r2SCAN+rVV10 gives BiGeTe3 in R-3, #148 a net moment of 0.00 μB per atom.
r2SCAN predicts that spinel MnRh2O4 has a net moment of 0.00 μB per atom.